Simulation summary

Formula & Symmetry & System & Functional & Remark & Result \\
\hline
tetragonal Sr$_{2}$Cu$_{2}$CoO$_{2}$S$_{2}$ & I4/mmm & substitutional Zn impurity at the Cu site, 1 of 8 replaced & GGA-PBEsol & - & density of states within about 0.4 eV of the Fermi energy 0.288 states/eV per atom; spin polarization near the Fermi level -70.47 %; cell spin magnetic moment 7.335 μ_B; largest on-site spin moment 1.631 μ_B \\
tetragonal Mo$_{2}$Si & I4/mcm & neutral O in an interstitial position, 24-atom host supercell & HSE & - & density of states within about 0.4 eV of the Fermi energy 0.475 states/eV per atom \\
hexagonal Ba$_{2}$Au$_{2}$SnAs & P$\bar{6}$m2 & - & LDA & doubtful & density of states within about 0.4 eV of the Fermi energy 0.457 states/eV per atom \\
trigonal Hf$_{3}$TiC$_{2}$S$_{2}$ & P3m1 & substitutional N impurity at the C site (next to 3 Hf and 3 Ti), 1 of 8 replaced & r²SCAN & - & density of states within about 0.4 eV of the Fermi energy 0.257 states/eV per atom \\
triclinic HfW$_{3}$C$_{4}$ & P$\bar{1}$ & - & GGA-PBEsol & - & density of states within about 0.4 eV of the Fermi energy 0.354 states/eV per atom \\
orthorhombic SrIrSi$_{2}$Ge & Fmm2 & - & rMS-RPBEl & - & density of states within about 0.4 eV of the Fermi energy 0.364 states/eV per atom \\
trigonal MgRh$_{2}$Zn$_{3}$Si$_{2}$ & P3m1 & substitutional As impurity at the Si site (site 1 of 2), 1 of 8 replaced & BEEF-vdW & - & density of states within about 0.4 eV of the Fermi energy 0.213 states/eV per atom \\
orthorhombic VMo$_{2}$TaS$_{8}$ & Pmm2 & neutral Mo-site vacancy (site 2 of 2), 24-atom host supercell & BEEF-vdW & doubtful: the cell, or its vacuum, may be too small for this result & density of states within about 0.4 eV of the Fermi energy 0.403 states/eV per atom \\
MnRh2Ga & Fm-3m & Cu substituting for Mn, 1 in 8 & GGA-PBEsol & - & density of states within about 0.4 eV of the Fermi energy 0.629 states/eV per atom; spin polarization near the Fermi level 62.43 %; cell spin magnetic moment 29.1 μ_B; largest on-site spin moment 3.498 μ_B \\
Hf4ZrSe6Te4 & P3m1 & Sb substituting for Te (site 2 of 4), 1 in 12 & r²SCAN & - & density of states within about 0.4 eV of the Fermi energy 0.188 states/eV per atom \\
rhombohedral Mg$_{3}$Ag$_{2}$Al$_{7}$ & R$\bar{3}$m & substitutional Sn impurity at the Al site (7-fold site), 1 of 28 replaced & TASK & doubtful & density of states within about 0.4 eV of the Fermi energy 0.274 states/eV per atom \\
Pd3Al & P4/mbm & - & GGA-PBEsol & - & density of states within about 0.4 eV of the Fermi energy 0.630 states/eV per atom \\
orthorhombic BaCd$_{2}$ & Imma & substitutional Sr impurity at the Ba site, 1 of 8 replaced & r²SCAN+SOC & - & density of states within about 0.4 eV of the Fermi energy 0.730 states/eV per atom \\
tetragonal CaRhGeSi$_{2}$ & I4mm & neutral Ge-site vacancy, 25-atom host supercell & LDA & - & density of states within about 0.4 eV of the Fermi energy 0.421 states/eV per atom \\
rhombohedral Pt$_{2}$NiAl$_{3}$ & R3m & substitutional In impurity at the Al site (site 1 of 3), 1 of 12 replaced & PBEsol+SOC & - & density of states within about 0.4 eV of the Fermi energy 0.527 states/eV per atom \\
orthorhombic BaGa$_{2}$Si$_{2}$ & Cmcm & neutral Ga-site vacancy, 30-atom host supercell & GGA-PBEsol & - & density of states within about 0.4 eV of the Fermi energy 0.270 states/eV per atom \\
Ti3Ta2NbRu6 & P4mm & Zr substituting for Ta (site 2 of 2), 1 in 4 & r²SCAN & - & density of states within about 0.4 eV of the Fermi energy 0.904 states/eV per atom \\
Cr23C6-type Fe$_{23}$B$_{6}$ & Fm$\bar{3}$m & - & LDA & - & density of states within about 0.4 eV of the Fermi energy 1.322 states/eV per atom; spin polarization near the Fermi level 9.16 %; largest on-site spin moment 2.244 μ_B \\
RhCu3 & I4/mmm & Ag substituting for Cu (site 1 of 2), 1 in 24 & HISS & - & density of states within about 0.4 eV of the Fermi energy 0.270 states/eV per atom \\
orthorhombic Y$_{3}$WO$_{7}$ & C222$_{1}$ & - & HSEsol & - & density of states within about 0.4 eV of the Fermi energy 0.167 states/eV per atom \\
monoclinic Ag$_{5}$Al$_{7}$ & Pm & neutral C in an interstitial position, 24-atom host supercell & r²SCAN & - & density of states within about 0.4 eV of the Fermi energy 0.276 states/eV per atom \\
trigonal HfZr$_{2}$Ta$_{3}$N$_{6}$ & P3m1 & substitutional Ru impurity at the Ta site (site 1 of 3), 1 of 12 replaced & GGA-PBEsol & - & density of states within about 0.4 eV of the Fermi energy 0.305 states/eV per atom \\
Hf2TaS4Se2 & P3m1 & Fe substituting for Ta, 1 in 4 & HSE & - & density of states within about 0.4 eV of the Fermi energy 0.142 states/eV per atom \\
trigonal Y$_{3}$PdAuAgIn$_{3}$ & P3 & neutral Y-on-In antisite, 27-atom host supercell & HSE12 & - & density of states within about 0.4 eV of the Fermi energy 0.366 states/eV per atom \\
Sr2Zn7Al & C222 & - & r²SCAN & - & density of states within about 0.4 eV of the Fermi energy 0.442 states/eV per atom \\
B1 TiC & - & substitutional F impurity at the C site, 1 of 27 replaced & HSE & - & density of states within about 0.4 eV of the Fermi energy 0.144 states/eV per atom \\
Rh2AsBi & P21/c & neutral As-on-Bi antisite, 32-atom cell & GGA-PBEsol & - & density of states within about 0.4 eV of the Fermi energy 0.549 states/eV per atom \\
rhombohedral Y$_{6}$BiO$_{12}$ & R$\bar{3}$ & substitutional S impurity at the O site (3-fold site), dopant: S, 8.33% & vdW-DF-cx & - & density of states within about 0.4 eV of the Fermi energy 0.467 states/eV per atom \\
rhombohedral PdCu$_{6}$ & R$\bar{3}$m & substitutional Ag impurity at the Cu site (site 3 of 3), 1 of 24 replaced & HSE & - & density of states within about 0.4 eV of the Fermi energy 0.227 states/eV per atom \\
tetragonal CrIrPt$_{2}$ & P4/mmm & substitutional Cu impurity at the Pt site, 1 of 16 replaced & r²SCAN & - & density of states within about 0.4 eV of the Fermi energy 0.961 states/eV per atom; spin polarization near the Fermi level 45.96 %; cell spin magnetic moment 20.16 μ_B; largest on-site spin moment 2.997 μ_B \\
MgMoPd6 & P4/mmm & neutral Mo-on-Pd antisite (next to 2 Mg, 2 Mo and 8 Pd), 32-atom cell & HSE & - & density of states within about 0.4 eV of the Fermi energy 0.367 states/eV per atom \\
CuAl2-type Ta$_{2}$Ni & - & substitutional As impurity at the Ni site, 1 of 8 replaced & LDA & - & density of states within about 0.4 eV of the Fermi energy 0.905 states/eV per atom \\